First-principles data

1. LaPdGe in I4_1md: r²SCAN unscreened plasma energy of free electrons 3.09 eV, least unscreened plasma energy over polarisations 2.54 eV, lowest plasmon 12.16 eV, plasmonic quality −ε1/ε2 at 633 nm 0.36, sunlight absorbed by an opaque piece 46 %, daylight through a 10 nm film 44 %
2. KGaCl3 in P2_1/c: r2SCAN+rVV10 mean electron mass 3.90 electron masses
3. CsInGa2I8 in R-3: r2SCAN+rVV10 nearest neighbours (Ga–I) 2.55 Å, nearest neighbours (In–I) 3.44 Å, nearest neighbours (Cs–I) 4.04 Å
4. Ba2V2O7 in P-1: r²SCAN mean electron mass 13.00 electron masses
5. LiHg2AlS4 in I-4: r²SCAN volume 22.5 Å³ per atom
6. Fr2LiScF6 in Fm-3m: r²SCAN electron density of states mass 33 m_e, effective density of conduction states at 300 K 4.7e+21 per cm³, distance to the next conduction band 0.00 eV, hole mass 4.2 m_e, hole density of states mass 21 m_e, effective density of valence states at 300 K 2.4e+21 per cm³
7. Ba6Te5Se in C2/m: HSE06 calculated least direct gap 2.68 eV, calculated band gap with spin-orbit coupling 2.06 eV, calculated least direct gap with spin-orbit coupling 2.44 eV
8. Tb2Co(SO4)2(TeO3)2 in P-1: r2SCAN+U other spins edge below the valence band top 0.05 eV, other spins edge above the conduction band bottom 0.37 eV
9. Co3OF5 in P-1: r2SCAN+U mean field temperature 337 K, Curie Weiss temperature -271 K
10. CaAgPuCl6 in P-31c: r2SCAN+rVV10 electron density of states mass 18 m_e, effective density of conduction states at 300 K 1.9e+21 per cm³, distance to the next conduction band of its spin 0.00 eV, distance to the conduction bottom of the other spin 1.61 eV, hole density of states mass 26 m_e, effective density of valence states at 300 K 3.4e+21 per cm³
11. La2Bi4O9 in P-3c1: r²SCAN energy above hull 111 meV/atom, cohesive energy 4.87 eV/atom, density 8.31 g/cm³, formation energy with spin-orbit coupling -1.910 eV/atom
12. Ti2Fe2Pt2GaAl in P-4m2: r²SCAN field gradient Vzz (Al) 0.14 ×10²¹ V/m², field gradient's asymmetry (Al) 0.61, quadrupole coupling size (Al) 0.503 MHz, highest NQR line (Al) 0.142 MHz